Simulation summary

When a Zn atom (with a share of the trapped electrons; neighbours O at 1.89 and 1.95 Å; nearest metal Zn at 2.56 Å; 1.77 Å from the defect) at an O vacancy holding one H (charge -1; as H on metal; the missing O was bonded to 1 In and 2 Zn; nearest metals In at 1.7 Å, Zn at 1.8 Å, Zn at 1.9 Å, Zn at 2.5 Å and Zn at 3.2 Å) in amorphous InGaZnO4 of low density (5.24 g/cm³) is calculated with r2SCAN (remark: such values missed their lab check; a learned potential made the glass; metals trap two of the electrons, and in HSE06 such forms are almost never as stable as charge +1), the quadrupole coupling C_Q of ⁶⁷Zn is 46.0 MHz and the field-gradient asymmetry η is 0.35. When a Zn atom (bonded to 4 O; 1.80 Å from the defect) at an O vacancy (charge +2; the missing O was bonded to 2 In and 2 Zn; nearest metals Zn at 1.8 Å, Zn at 2.1 Å, In at 2.3 Å, In at 2.7 Å and Ga at 3.3 Å) in a-InGaZnO (In:Ga:Zn = 2:1:1) is calculated with HSE06 on r2SCAN geometries (remark: such values missed their lab check; a learned potential made the glass; includes a lasting rearrangement of the glass), the quadrupole coupling C_Q of ⁶⁷Zn is -30.1 MHz. When a Zn atom (bonded to 4 O; 3.21 Å from the defect) at an O vacancy (charge +2; the missing O was bonded to 3 In and 1 Ga; nearest metals Ga at 2.2 Å, In at 2.3 Å, In at 2.4 Å, In at 2.5 Å and Zn at 3.2 Å) in a-InGaZnO (In:Ga:Zn = 3:1:2) is calculated with LAK on r2SCAN geometries (remark: such values missed their lab check; a learned potential made the glass), the quadrupole coupling C_Q of ⁶⁷Zn is 20.0 MHz. When a Zn atom (bonded to 4 O at 1.84 to 2.33 Å) in amorphous Ga-Zn-O with Ga:Zn = 1:1 (defect-free, quenched sample 2) is calculated with LAK on r2SCAN geometries (remark: such values missed their lab check; a learned potential made the glass), the quadrupole coupling C_Q of ⁶⁷Zn is -38.3 MHz. When a Zn atom (bonded to 5 O; 3.95 Å from the defect) at an O vacancy holding one H (charge +1; as H on metal; the missing O was bonded to 2 In and 2 Zn; nearest metals Zn at 2.0 Å, In at 2.2 Å, Zn at 2.2 Å, In at 2.3 Å and Ga at 3.7 Å) in a-InGaZnO (In:Ga:Zn = 5:1:6) is calculated with r2SCAN (remark: such values missed their lab check; a learned potential made the glass), the quadrupole coupling C_Q of ⁶⁷Zn is 22.2 MHz and the field-gradient asymmetry η is 0.84. When a Zn atom (bonded to 4 O at 1.89 to 2.00 Å) in a-InGaZnO (In:Ga:Zn = 1:1:2) (defect-free, quenched sample 6) is calculated with HSE06 on r2SCAN geometries (remark: such values missed their lab check; a learned potential made the glass; the sign means little, as η is near 1), the quadrupole coupling C_Q of ⁶⁷Zn is -12.3 MHz. We ran HSE06 on r2SCAN geometries on a Zn atom (bonded to 4 O; 3.95 Å from the defect) at an O vacancy holding one H (charge -1; as H on metal; the missing O was bonded to 3 Ga; nearest metals Ga at 1.5 Å, Ga at 1.6 Å, Ga at 2.1 Å, Ga at 2.7 Å and Ga at 3.4 Å) in a-InGaZnO (In:Ga:Zn = 1:4:1) (remark: such values missed their lab check; a learned potential made the glass; metals trap two of the electrons, and in HSE06 such forms are almost never as stable as charge +1) and found that its quadrupole coupling C_Q of ⁶⁷Zn is 25.3 MHz. We ran r2SCAN on a Zn atom (bonded to 4 O; to 5 O without the defect; 3.17 Å from the defect) at interstitial H (charge -1; as a hydroxyl; nearest metals Ga at 2.4 Å, Zn at 2.5 Å, Zn at 2.6 Å, Zn at 2.7 Å and Ga at 2.9 Å) in amorphous In-Ga-Zn oxide (In:Ga:Zn = 1:3:6) (remark: such values missed their lab check; a learned potential made the glass; metals trap two of the electrons, and in HSE06 such forms are almost never as stable as charge +1; includes a lasting rearrangement of the glass; the sign means little, as η is near 1) and found that its quadrupole coupling C_Q of ⁶⁷Zn is -10.7 MHz and its field-gradient asymmetry η is 0.93. We ran LAK on r2SCAN geometries on a Zn atom (bonded to 4 O; 3.50 Å from the defect) (the lower in coupling of 2 such) at an O vacancy holding one H (charge -1; as H on metal; the missing O was bonded to 3 Ga; nearest metals Ga at 1.4 Å, In at 2.1 Å, Zn at 2.4 Å, Ga at 3.3 Å and Ga at 3.4 Å) in a-InGaZnO (In:Ga:Zn = 1:3:2) (remark: such values missed their lab check; a learned potential made the glass; metals trap two of the electrons, and in HSE06 such forms are almost never as stable as charge +1) and found that its quadrupole coupling C_Q of ⁶⁷Zn is 14.6 MHz. We ran LAK on r2SCAN geometries on a Zn atom (neighbours O at 1.95, 1.97 and 2.03 Å; H at 1.64 Å; nearest metal Zn at 2.82 Å; 1.64 Å from the defect) at an O vacancy holding one H (charge -1; as H on metal; the missing O was bonded to 2 In and 2 Zn; nearest metals Zn at 1.8 Å, In at 2.0 Å, In at 2.3 Å, Zn at 2.4 Å and Zn at 3.3 Å) in amorphous In-Zn-O with In:Zn = 1:3 (remark: such values missed their lab check; a learned potential made the glass; it may ionize in a larger cell; metals trap two of the electrons, and in HSE06 such forms are almost never as stable as charge +1) and found that its quadrupole coupling C_Q of ⁶⁷Zn is 18.5 MHz and its field-gradient asymmetry η is 0.61. When a Zn atom (bonded to 5 O at 1.95 to 2.29 Å) in amorphous In-Ga-Zn oxide (In:Ga:Zn = 2:3:1) (defect-free, quenched sample 2) is calculated with r2SCAN (remark: such values missed their lab check; a learned potential made the glass), the quadrupole coupling C_Q of ⁶⁷Zn is -22.8 MHz and the field-gradient asymmetry η is 0.54. When a Zn atom (bonded to 4 O; to 5 O without the defect; 3.82 Å from the defect) at interstitial H (charge +1; as a hydroxyl; nearest metals Ga at 2.4 Å, Ga at 2.4 Å, Zn at 2.4 Å, Ga at 2.7 Å and Zn at 2.8 Å) in a-InGaZnO (In:Ga:Zn = 1:2:1) is calculated with LAK on r2SCAN geometries (remark: such values missed their lab check; a learned potential made the glass), the quadrupole coupling C_Q of ⁶⁷Zn is 23.9 MHz.